We ran TASK on Si on C's site near the interface of nitrided SiO2 on 4H-SiC(11-20) (3.8 Å into the 4H-SiC from interface 2, at a site bonded to 4 Si) (remark: one site in one model; the same calculation in HSE06 missed its lab check) and found that its disproportionation energy U_eff for 2 D^q → D^(q+1) + D^(q−1), q = +1 is 0.66 eV.